- Ca2PdGa6 in No. 12: r2SCAN meta-GGA formation energy -0.51 eV per atom
- Ac5Sn2O12 in C2/m: r2SCAN meta-GGA formation energy -3.00 eV per atom
- BaAu2Al2 in No. 139: r2SCAN meta-GGA formation energy -0.67 eV per atom
- In5AtBr4 in C2/m: r2SCAN+rVV10 formation energy -0.61 eV per atom
- SnSb4Te7 in No. 164: r2SCAN+rVV10 formation energy -0.16 eV per atom [measured: formation enthalpy = -202.4 kJ/mol, or -0.1748 eV/atom (298 K, EMF measurements)]
- anti-Ruddlesden-Popper Ba4Sb2O in No. 139: r2SCAN+rVV10 formation energy -1.81 eV per atom
- HfMn6Ga6 in No. 44: r2SCAN meta-GGA formation energy -0.24 eV per atom
- La2Ag4Zn3In in P-4m2: r2SCAN meta-GGA formation energy -0.28 eV per atom
- Heusler Cu2ZrAl in No. 225: r2SCAN meta-GGA formation energy -0.39 eV per atom
- HfNi15Sb4 in No. 123: r2SCAN meta-GGA formation energy -0.17 eV per atom
- K2Ni2CoO6 in C2/m: r2SCAN+U formation energy -1.22 eV per atom
- Sr2RhCu3Ge4 in No. 115: r2SCAN meta-GGA formation energy -0.44 eV per atom
- Co3AuN in Pm-3m: r2SCAN meta-GGA formation energy 0.02 eV per atom
- Co2RhCl8 in No. 12: r2SCAN+U+rVV10 formation energy -0.85 eV per atom
- TcOCl4 in No. 14: r2SCAN+rVV10 formation energy -1.00 eV per atom
- CrMnFe in P-3m1: r2SCAN meta-GGA formation energy 0.10 eV per atom
- ZrTi3In2N2 in No. 156: r2SCAN meta-GGA formation energy -1.19 eV per atom
- LaAtBr in No. 63: r2SCAN+rVV10 formation energy -1.71 eV per atom
- Hf2MnNi9 in No. 123: r2SCAN meta-GGA formation energy -0.36 eV per atom
- Cs2TlTeSe in No. 11: r2SCAN+rVV10 formation energy -0.99 eV per atom
- BaBe2H6 in C2/c: r2SCAN meta-GGA formation energy -0.34 eV per atom
- La5Ni2Sn in I4/mcm: r2SCAN meta-GGA formation energy -0.41 eV per atom
- MgRu2P2 in I4/mmm: r2SCAN meta-GGA formation energy -0.72 eV per atom
- MgHf2Ti2 in Cmmm: r2SCAN meta-GGA formation energy 0.07 eV per atom